Computed values

[r²SCAN] K₄LiReO₆ in No. 12: cell volume per atom = 15.0 A^3/atom
[HSE] AgCO₃ in No. 15: maximum absolute local magnetic moment on Ag (atomic-sphere integration) = 0.52 Bohr magnetons
[r2SCAN+rVV10 shifted to the HSE06 gap] C₁₀H₁₅N₃O₈ in No. 1: RI at 589 nm (16° from the c axis) = 1.54, n (λ = 589 nm, E at 23° to b) = 1.69, 589 nm refractive index along an indicatrix axis inclined at 36° to a = 1.75
[r2SCAN+U] BaFe(CO₃)₂ in No. 2: C–O nearest-neighbor distance = 1.28 Å, Fe–O nearest-neighbor distance = 2.07 Å, Ba–O nearest-neighbor distance = 2.78 Å
[r²SCAN] LiYP4O12 in C2/c: elastic stiffness constant C46 = 0.2 GPa
[r2SCAN + spin-orbit coupling] MnMoS₄ in No. 35: MCA constant = 0.040 MJ/m³, E_MAE = 0.013 meV per magnetic atom
[r²SCAN] Pd4Au3 in Immm: density of electronic states at εF = 0.93 per eV per atom
[r²SCAN] ScPdAl₄ in No. 63: principal EFG component Vzz at the Sc site = 2.37 ×10²¹ V/m², η of the EFG at Sc = 0.38, unsigned quadrupole coupling constant (QCC) of Sc = 12.6 MHz, highest Sc NQR frequency = 2.66 MHz, principal EFG component Vzz at the Pd site = 4.26 ×10²¹ V/m², η of the EFG at Pd = 0.38
[r²SCAN] YMg₄Pd₂ in No. 136: 4d orbital population per Y atom (occupied states) = 2.1, centre of gravity of the occupied Y 4d states with respect to the Fermi energy = -1.96 eV, 4d orbital population per Pd atom (occupied states) = 9.6, centre of gravity of the occupied Pd 4d states with respect to the Fermi energy = -3.29 eV
[r²SCAN] SrCa₄Al₅Sn in No. 187, 119Sn Mössbauer spectroscopy: Sn IS vs. CaSnO₃ or SnO₂ = 2.01 mm/s, quadrupole splitting ΔEQ of Sn = -0.67 mm/s, principal EFG component Vzz at the Sn site = 8.04 ×10²¹ V/m², η of the EFG at Sn = 0.00
[r²SCAN] Fe₃Co₅ in No. 229: d(log moment)/d(log volume) = 0.30, modulus of hydrostatic compression = 210 GPa
[r2SCAN + spin-orbit coupling] BiAuO₃ in No. 57: SOC-induced valence-band spin splitting = 0.00 meV, spin-splitting coefficient αVB = 0.00 eV Å, conduction-band spin splitting Δc = 0.00 meV, conduction-band spin-splitting coefficient α = 0.00 eV Å
[r2SCAN+rVV10] Au₂Se in No. 224: cell volume per atom = 27.8 A^3/atom
[r²SCAN] Gd₂Al in No. 62: ρ × λ (worst axis) = 28.1 ×10⁻¹⁶ Ω m², spin polarization of the current = 15 %
[r²SCAN] LaYPdSe₃ in No. 11: hole effective mass along b = 0.68 m_e, hole effective mass mh* at 5° from [100] = 1.8 m_e, hole eff. mass (5° from ab-plane normal) = 12 m_e
[r²SCAN] Rh2AuSi4 in R-3m: mean atoms-in-molecules (AIM) charge on Rh = -1.25 e, mean atoms-in-molecules (AIM) charge on Au = -0.58 e, mean atoms-in-molecules (AIM) charge on Si = 0.77 e
[r²SCAN] SrPd₂InSi in No. 129: density of electronic states at εF = 0.55 per eV per atom
[HSE] Na2AgMgF6 in P21/c: maximum absolute local magnetic moment on Ag (atomic-sphere integration) = 0.64 Bohr magnetons
[r²SCAN] ordered Ba₂.₅Sr₀.₅Pd₂ in No. 12: ρ × λ (worst axis) = 49.7 ×10⁻¹⁶ Ω m², spin polarization of the current = 12 %
[r²SCAN] ScZrSb in No. 139: elastic shear modulus = 41.0 GPa, modulus of elasticity in tension = 106 GPa, negative ratio of transverse to axial strain = 0.29, ρ = 6.19 g/cm^3, modulus of hydrostatic compression = 84.6 GPa, universal anisotropic index = 0.65
[HSE] Sc₂NiGe₂ in No. 127: theoretical band gap = 0.00 eV
[r2SCAN+rVV10] La₃ScSb₂ in No. 71: 5d orbital population per La atom (occupied states) = 2.3, centre of gravity of the occupied La 5d states with respect to the Fermi energy = -1.76 eV, 4f orbital population per La atom (occupied states) = 0.1, centre of gravity of the occupied La 4f states with respect to the Fermi energy = -1.53 eV, 3d orbital population per Sc atom (occupied states) = 1.8, centre of gravity of the occupied Sc 3d states with respect to the Fermi energy = -1.17 eV
[r2SCAN+rVV10] Ba₁₂Pd₅Pt in No. 12: cell volume per atom = 44.8 A^3/atom
[r2SCAN+U] BaDy2CuO5 in Pnma: mean-field ordering temperature excluding 4f moments = 27 K, Curie-Weiss temperature ΘCW (4f moments not included) = -29 K, magnon bandwidth = 15 meV